First-principles data

[hybrid DFT (HSE06)] α-BaHfP2O8: computed least direct gap = 6.91 eV